Simulation summary

With r2SCAN on r2SCAN+rVV10 geometries, we obtain for a surface Ga atom (bonded to 3 O, and to Cl of the adsorbate; 0.2 Å below the adsorbate-free surface's top heavy atom; one of 2 alike) beside reacted BCl3 (split into BCl2 (on Ga and O) and Cl (on Ga)) on clean β-Ga₂O₃(010) slab (surface concentration Γ = 0.73 nm⁻²) (remark: the surface is metastable, as it has a lower form; other products may be lower) a ground-state Bader charge of Ga of 1.83 e, a Ga Bader charge (core-hole state, incl. hole charge) of 2.19 e and an initial-state Ga 2p3/2 CLS range over like atoms (max − min) of 0.06 eV.